## IrF₆* → IrF₅* + F* on Ir(111) precovered with 5.8 CH₃/nm², supercell area of 1.03 nm²
rev-vdW-DF2 results
remark: the saddle has no imaginary mode on a rigid slab
transition-state Ir–F bond length for the bond being broken: 2.85 Å
net atomic Bader charges summed over the adsorbate in the transition state: -1.63 e
ZPE correction to Ea,fwd: -0.01 eV